crystal	symmetry	system	theory	remark	result
Si₂Cl₆* → SiCl₂SiCl₃* + Cl* on NiSi(111) (Ni/Si-terminated) with 1.9 nm⁻² of preadsorbed N,N'-dimethylacetamidinate	-	1.54 nm² cell, Me-amd: N,N'-dimethylacetamidinate	r²SCAN+rVV10//rev-vdW-DF2	the same calculation in rev-vdW-DF2 missed its lab check on clean surfaces' barriers; the search may have missed a lower arrangement of the layer	activation barrier from the adsorbed reactant 0.73 eV; energy of the transition state relative to the gas-phase reactant 0.01 eV
ZrO₂(1̄11) (monoclinic, fluorinated surface, 18.0 F/nm²)	-	reaction Zr(NH3)* + NH3(g) → Zr(NH3)2* at a top Zr atom (originally bonded to 6 F; already out on the surface, 6.4 Å from its lattice site), in a rebuilt form of the surface, 1.33 nm² cell	ωB97M-V//r²SCAN+rVV10	not checked against measurements; includes a rearrangement of the surface; the last uptake includes an O atom's return to its site; the surface has many rebuilt forms, and lower ones may exist; the surface is metastable, as it has a lower form	reaction energy of the ligand's uptake -1.58 eV
reaction SiH3CH3* → CH3* + SiH3* on Ru/Si-terminated CsCl-type RuSi(110) precovered with 6.2 CO per nm²	-	0.97 nm² cell	RPBE//rev-vdW-DF2	it may split as it lands; the surface itself rearranges	activation barrier from the adsorbed reactant 1.68 eV
amorphous In-Zn oxide (In:Zn = 5:1)	-	In atom (bonded to 4 O; to 5 O without the defect; 2.47 Å from the defect) at an O vacancy (charge +2; the missing O was bonded to 4 In; nearest metals In at 2.0 Å, In at 2.5 Å, In at 2.9 Å, In at 3.0 Å and Zn at 3.2 Å)	LAK on r²SCAN geometries	such values missed their lab check, which had only other elements; a learned potential made the glass; includes a lasting rearrangement of the glass	quadrupole coupling C_Q of ¹¹⁵In 183 MHz
reaction Zr(CH3)2Cp2* → Zr(cyclo[CCHCHCHCH])(CH3)2(Cp)* + H* on Si-terminated ZrSi2(021) (axes c < a < b)	-	-	harmonic transition-state theory on optB88-vdW//rev-vdW-DF2	the same calculation in rev-vdW-DF2 missed its lab check on barriers; a lower path, on which other bonds change too, may exist	log10 of the forward rate constant in s⁻¹ (200 °C) 0.4; log10 of the forward rate constant in s⁻¹ (300 °C) 2.4; log10 of the forward rate constant in s⁻¹ (400 °C) 3.7; log10 of the backward rate constant in s⁻¹ (300 °C, per site at unit coverages) -3.3; log10 of the reaction probability per collision from the gas (300 °C) -5.6
isolated Ge adatom on Re(0001)	-	-	transition-state theory on RPBE with r²SCAN+rVV10's prefactor	the same calculation in r2SCAN+rVV10 missed its lab check on barriers	rate per path of hopping in the easiest direction (25 °C) 5.1e+09 s⁻¹; rate per path of hopping in the easiest direction (100 °C) 1.7e+10 s⁻¹; rate per path of hopping in the easiest direction (250 °C) 7e+10 s⁻¹
amorphous multicomponent oxide with In, Ga and Zn cations in a mole ratio of 2:1:3	-	In atom (bonded to 6 O at 2.05 to 2.37 Å), defect-free, quenched sample 6	LAK on r²SCAN geometries	such values missed their lab check, which had only other elements; a learned potential made the glass	quadrupole coupling C_Q of ¹¹⁵In 254 MHz
amorphous SiO₂ surface model (OH coverage = 4.1 nm⁻²)	-	band of the C-C stretch of CH2 bonded to C and Si (mixed with the C-C stretch of CH3 bonded to C; one mode per cell) at the reacting site after the step O-H* + Si(nPr)Cl3 → O-Si(nPr)Cl2* + HCl, 1.5 nm² cell	DFT-PBEsol	not checked against measurements; one small patch, and a learned potential made the glass; the product may have lower forms	infrared intensity (per cell, field normal to the surface) 0.4 km/mol
polar orthorhombic HfO₂	Pca2₁	Mg(Hf)-Ti(Hf) complex, charge -1, spin 1/2, about C1 symmetry, nucleus: Ti with 7 O at 1.78 to 2.52 Å, part of the defect, 3.53 Å from the atom with the most spin	PBEsol on HSE06 geometries	this charge is never the stable one; the electron may be partly the host's own	net spin on the atom (in its Voronoi cell) -0.001 electrons
HfH(NH2)F adsorbed on Hf/N-terminated HfN(100)	-	-	r²SCAN+rVV10//rev-vdW-DF2	the same calculation in rev-vdW-DF2 missed its lab check	formation energy (against Hf(s), HF(g), NH3(g) and H2(g)) -4.50 eV
TS3 structure on the Ta–O cleavage pathway of TaO(OH)₂-OTaO(OH)₂ (a molecular model of Ta₂O₅) reacting with H₃PO₄ in water	-	2 further explicit waters, etchant at 1 mol/L, a path on which the metal first binds the new group; at this point: Ta-O breaks	B3LYP-D4/C-PCM	-	Ta-O distance (bond to the leaving group) 3.150 Å; magnitude of the imaginary frequency 61 cm-1
clean MgO(100) surface	-	F atom (bonded to Mo; one of 2 alike) of intact adsorbed MoF6, coverage 0.71 per nm²	PBEsol ΔSCF on r²SCAN+rVV10 geometries	not checked against measurements; a bond of the surface opens; less sure, as electrons probably drifted into a level that the hole pulls down	core-level F 1s binding-energy shift (relative to F bonded to Mo in gaseous MoF6) -3.94 eV
monolayer SnS2 on a polar monolayer of CuBiP2S6	-	√3×√3 on 1×1 cells, rotated by 30°, the polar layer strained to fit	r²SCAN+rVV10	not checked against measurements	biaxial strain of the CuBiP2S6 layer 1.29 %; magnitude of the electrostatic potential step across a lone CuBiP2S6 layer on this lattice 0.279 V; biaxial strain of the SnS2 layer 0.00 %
Si₃H₈* + F* → SiH₃SiH₂SiH₂* + HF* step on Si-terminated MoSi₂(112) (tetragonal phase) at 14.5 nm⁻² F precoverage	-	1.24 nm² cell	harmonic transition-state theory on r²SCAN+rVV10//rev-vdW-DF2	the same calculation in rev-vdW-DF2 missed its lab check on clean surfaces' barriers; the surface itself rearranges; an adsorbed state may be short-lived; the layer rearranges into a higher form than its reference, and a lower one may exist; the layer has a lower arrangement that the search missed; the barrier may be far too high, as the path may not begin at the reactant's lowest pose; may include a further rebuilding of the surface	log10 of the backward rate constant in s⁻¹ (300 °C, per site at unit coverages) -8.2
GaAs	F4̄3m	Ga vacancy at the As-type core of a perfect 60-degree dislocation, Burgers vector 1/2⟨110⟩, line along ⟨110⟩, glide plane (111), core structure: glide set, with a 5/7 ring and a single period, one defect per 16.0 Å of line	HSE06 on r²SCAN geometries	not checked against measurements	most stable charge state (at the core, Fermi level at mid-gap) 1 e; most stable charge state (in the bulk, Fermi level at mid-gap) -2 e; transition level above the bulk valence band (+3/+1, in the bulk) 0.19 eV; transition level above the bulk valence band (+1/-2, in the bulk) 0.51 eV; transition level above the bulk valence band (-2/-3, in the bulk) 0.71 eV
a-InGaO (In:Ga = 3:1)	-	O atom (bonded to 3 In; 1.49 Å from the defect) at interstitial H (charge +1; as a hydroxyl; nearest metals In at 2.4 Å, In at 2.4 Å, In at 2.8 Å, In at 2.9 Å and In at 2.9 Å)	DFT (r2SCAN)	such values missed their lab check; a learned potential made the glass	quadrupole coupling C_Q of ¹⁷O 4.21 MHz; field-gradient asymmetry η 0.52